First-principles data

Compound, System, Theory, Remark, Result
bare Cu(111), "inhibitor layer of butylamine (bound by BuNH2 → C4H10N* + ½ H2), 1.48 nm² cell", r2SCAN+rVV10, this method missed its lab check on layers' densities and losses, reaction energy per added molecule (from 4 to 4.7 per nm²) -0.16 eV; reaction energy per added molecule (from 4.7 to 5.4 per nm²) -0.09 eV
amorphous HfO₂ with 6.7 OH/nm², "inhibitor layer of pinacolborane (bound by HBpin + H* → BC6H12O2* + H2), 1.19 nm² cell", HSE06-D3(BJ)//r2SCAN+rVV10, r2SCAN+rVV10 missed its lab check on layers' densities and losses; one patch of a glass that a learned potential made; sensitive to the site; the full layer is bonded otherwise than a lone molecule, reaction energy per added molecule (from 2.5 to 3.3 per nm²) -1.00 eV; reaction energy per added molecule (from 3.3 to 4.2 per nm²) 1.48 eV